When FeCoNi2B4 (Pmm2) (2 + 2 superlattice) is calculated with LDA, the enthalpy of formation is -0.4 eV per atom.

We ran rev-vdW-DF2 on a free-standing 2D crystal of CoO₂ (bilayer, 180° twist, O on top of O) and found that its net spin moment is 0.3 μB per atom.

We ran PET-MAD-S 1.6+D3(BJ) (machine-learned potential) on ordered Si₀.₅Ge₀.₅Te₀.₅S₁.₅ (P1, no. 1) (superlattice period 1 + 1) and found that its enthalpy of formation is -0.5 eV per atom.

We ran MACE-MPA-0 (machine-learned potential) on Cu6PdRhN2 (P4/mmm) (1 + 1 superlattice) and found that its isotropic shear modulus μ (Hill approximation) is 56.61 GPa and its polycrystalline Young's modulus (Hill) is 150.8 GPa.

When TiO2 (I41/amd) is measured, the band gap is 3.2 eV (anatase, bulk value). When anatase TiO₂ (I4₁/amd, no. 141) is calculated with HSE06, the computed energy band gap is 3.6 eV.

When Ni₂PtRuSi₄ (Pm, no. 6) (superlattice period 2 + 2) is calculated with PBE, the crystal density is 8.108 g/cm³, the mean nearest-neighbour (NN) spacing is 2.357 angstrom, the a is 5.495 angstrom, the unit-cell edge length b is 3.230 angstrom, the lattice parameter c is 12.14 angstrom and the β angle of the conventional unit cell is 90.06 deg.

When a free-standing 2D crystal of GaSe (bilayer, 0° twist, Se at the hollow site) is calculated with r²SCAN, the IP is 5.7 eV.

When NiCoSSe (P6̄m2, no. 187) (superlattice period 4 + 4) is calculated with PBE, the enthalpy of formation is -0.2 eV per atom.

When Ga₂Sr (I4₁/amd, no. 141) is calculated with PBE, the near-Fermi-level density of states (DOS, window half-width ≈ 0.4 eV) is 0.575 states/eV per atom.

We ran PBEsol on Ni₂Pt₃CoFe₂ (Pmm2, no. 25) and found that its net spin moment is 1.3 μB per atom.

When InTlY₂O₂Se₂ (Pmm2, no. 25) (superlattice period 1 + 1) is calculated with PBE, the directionally averaged hole effective mass (harmonic mean) is 1.155 m0.

When AlInGa2Sb4 (P2221) (2 + 2 superlattice) is calculated with r²SCAN, the Al–neighbour distance averaged over the 6 closest atoms is 2.949 angstrom.

We ran PET-OMAD-S (machine-learned potential) on InZr (Pnma, no. 62) and found that its mean atomic volume is 22 Å^3/atom.

Experiment gives Si (Fd-3m) a shear modulus of 68.1 GPa (isotropic-solid value), a Young's modulus of 170 GPa (single crystal, LSI chip), a C11 of 165.77 GPa (diamond structure, 298 K), a C12 of 65.23 GPa (single crystal, 298 K) and a C44 of 79 GPa (298 K). When diamond cubic Si is calculated with PBE, the isotropic shear modulus μ (Hill approximation) is 62.12 GPa, the polycrystalline Young's modulus (Hill) is 151.1 GPa, the single-crystal elastic constant C11 is 152.6 GPa, the single-crystal elastic constant C12 is 56.70 GPa and the single-crystal elastic constant C44 is 73.89 GPa.

We ran MACE-MPA-0 (machine-learned potential) on Cu₂OS (P4̄m2, no. 115) and found that its Θ_D (elastic) is 225.8 K.

We ran rev-vdW-DF2 on a free-standing 2D crystal of TiSe₂ (bilayer, parallel stacking, Se over Ti) and found that its work function φ is 5.5 eV.

When a sheet of CoTe2 (two layers, turned 180°, Te over Te) is calculated with LDA, the work function φ is 5.0 eV.

We ran r²SCAN on BiNaTe₂ (I4₁/amd, no. 141) and found that its a is 6.313 angstrom, its lattice parameter c is 13.03 angstrom, its crystal density is 6.230 g/cm³, its mean nearest-neighbour (NN) spacing is 3.139 angstrom and its Na–neighbour distance averaged over the 6 closest atoms is 3.234 angstrom.

We ran r²SCAN on ReWNb (Cmmm, no. 65) (superlattice period 1 + 1) and found that its near-Fermi-level density of states (DOS, window half-width ≈ 0.4 eV) is 0.506 states/eV per atom.

When a free-standing 2D crystal of SbNbC₂ (180°-twisted bilayer, Sb-on-Nb stacking) is calculated with LDA, the work function φ is 4.7 eV.

When ordered GaSb₀.₅As₀.₅ (P4̄m2, no. 115) (superlattice period 2 + 2) is calculated with PBE, the mean atomic volume is 27 Å^3/atom.

We ran SevenNet-0 (machine-learned potential) on CoNiAsP (P-3m1) (2 + 2 superlattice) and found that its mean atomic volume is 13 Å^3/atom.

We ran GLLB-SC on Al2PAs (P-4m2) and found that its CBM effective mass is 0.31 m0.

When a sheet of MoSeTe (two layers, parallel, Se over a hollow) is calculated with LDA, the bilayer binding energy is 0.220 J m⁻².

We ran LDA on ordered Hg₀.₅Zn₀.₅S₀.₅Se₀.₅ (P3m1, no. 156) (remark: doubtful: it includes the strain energy of another functional's geometry) and found that its enthalpy of formation is -0.5 eV per atom.

We ran PBE on hexagonal close-packed Zr and found that its near-Fermi-level density of states (DOS, window half-width ≈ 0.4 eV) is 1.078 states/eV per atom.

We ran PBEsol on NiPtCoFe (R3m, no. 160) and found that its near-Fermi-level density of states (DOS, window half-width ≈ 0.4 eV) is 1.239 states/eV per atom, its spin polarization P close to the Fermi level is -63.77 % and its largest on-site spin moment is 2.727 Bohr magnetons.

When Zn₄Ni₂PtPd (Pmmm, no. 47) (superlattice period 2 + 2) is calculated with PBE, the enthalpy of formation is -0.4 eV per atom.

When PtLaGe (I4₁md, no. 109) is calculated with PBE, the near-Fermi-level density of states (DOS, window half-width ≈ 0.4 eV) is 0.666 states/eV per atom.

When GeNbCSn (P3m1, no. 156) is calculated with PW91, the near-Fermi-level density of states (DOS, window half-width ≈ 0.4 eV) is 0.667 states/eV per atom.

We ran PET-OMat-S (machine-learned potential) on CdZnHf (Pma2, no. 28) (superlattice period 2 + 2) and found that its isotropic shear modulus μ (Hill approximation) is 47.99 GPa and its polycrystalline Young's modulus (Hill) is 124.0 GPa.

We ran r²SCAN on CdLaLiSbAs (Pmmm, no. 47) (superlattice period 1 + 1) and found that its enthalpy of formation is -0.8 eV per atom.